Computed values

- BaSrSnBiO6 (F-43m): MACE-MPA-0 (machine-learned potential) volume 15.7 Å³ per atom